Calculated properties

r²SCAN+rVV10 run on adsorbate-free GaN(10-10) at an in-plane lattice strain of −1.5%, reaction Ga(CH3)3(g) → Ga(CH3)2* + CH3* (dissociative adsorption; Ga(CH3)2 goes to the N atom and CH3 to the Ga atom) at two bonded surface atoms (bare Ga and bare N), surface cell area 1.28 nm² finished: length of the new Ga-N bond in the product = 1.91 Å, length of the new C-Ga bond in the product = 1.97 Å